DFT results

| Crystal | Space group | System | Method | Remark | Result |
|---|---|---|---|---|---|
| Ni3Pt3Co | - | (010) surface slab, ~7 Å thick, indexed on the ordered crystal's axes, outermost Pt replaced by Ru | BLYP | - | magnetization M 0.76 μB per atom |
| cadmium diarsenide | I4122 | Cu-on-As substitution, 1/16 substitution | DFT (r2SCAN) | - | lattice constant a 8.073 Å; unit-cell parameter c 4.659 Å; average distance from the dopant site to its 4 nearest neighbors 2.572 Å; ΔV/V (per-atom volumes) -0.528 % |
| A15 Nb3Te | - | Re-on-Nb substitution, 1/24 substitution | r2SCAN+D3(BJ)-ATM | - | density of states N(E) averaged over approximately E_F ± 0.4 eV 0.511 states/eV per atom |
| Sn8AgAu6 | R-3 | (11-20) slab, slab thickness = 8.1 Å | hybrid DFT (HSE06) | - | vacuum work function 4.31 eV |
| NiPd2 | I4/mmm | (001) slab, slab thickness = 10.9 Å | hybrid DFT (HSE06) | - | calculated electronic band gap 0.00 eV |
| V3Ti2C4 | C2/m | (001) slab, slab thickness = 6.3 Å | hybrid DFT (HSE06) | - | density of states N(E) averaged over approximately E_F ± 0.2 eV 0.447 states/eV per atom |
| Ga2RhLi | Fm-3m | neutral Rh vacancy, 64-atom supercell, referenced to the pure elements | r2SCAN+rVV10+SOC | - | formation energy 1.86 eV |
| Hg2Zn3S2Te3 | Imm2 | - | DFT (r2SCAN) | - | cell volume per atom 27.3 Å³ per atom |
| AlZnBa2 | R3m | (11-20) slab, slab thickness = 8.9 Å | BEEF-vdW | doubtful: it includes the strain energy of another functional's geometry | E_surf 0.49 J/m^2 |
| CdHgZnSe3 | Cm | (010) surface, 10.5 Å film | DFT (r2SCAN) | - | ionisation energy 5.78 eV |
| OII-hafnium dioxide | - | Au-on-Hf substitution, 1/8 substitution | DFT (PBEsol) | doubtful: two programs disagree under PBEsol | energy of substitution 12.32 eV |
| InGeGaTe3 | P3m1 | - | DFT (r2SCAN) | - | lattice constant a 4.268 Å; unit-cell parameter c 10.40 Å |
| AgPdSr2 | P21/m | (010) slab, slab thickness = 6.9 Å | DFT (r2SCAN) | - | E_surf 0.69 J/m^2 |
| calcium scandate | I41/amd | - | revM11 | - | calculated widest band gap in the vicinity of the Fermi level 11.50 eV; calculated E_LUMO − E_HOMO 11.50 eV |
| Ga3InBa2O8 | R-3m | - | DFT (r2SCAN) | - | D_calc 6.141 g/cc; average distance from each atom to its closest neighbor 2.120 Å; lattice constant a 6.411 Å; unit-cell parameter c 16.56 Å; avg. distance from In to its 6 NNs 2.232 Å; avg. distance from Ga to its 6 NNs 2.066 Å |
| W3ZrHf2C6 | C2/m | neutral W vacancy (site 2 of 2), 24-atom host supercell | hybrid DFT (HSE06) | - | density of states N(E) averaged over approximately E_F ± 0.4 eV 0.182 states/eV per atom |